{"formula": "a-InGaZnO4 obtained at a quenching rate of 3 K ps⁻¹", "case": "24 In atoms, defect-free, melt-quenched sample 8", "xc": "r²SCAN", "remark": "such values missed their lab check, which had only other elements; a learned potential made the glass", "mean size of the quadrupole coupling C_Q of ¹¹⁵In (over all) [MHz]": 227, "mean size of the quadrupole coupling C_Q of ¹¹⁵In (over the 9 bonded to 5 O) [MHz]": 229, "mean size of the quadrupole coupling C_Q of ¹¹⁵In (over the 15 bonded to 6 O) [MHz]": 226}